Within DFT-r2SCAN, CaBiO3 (space group R3) is found to have a rigidity modulus of 47 GPa and a Young's modulus E of 124 GPa.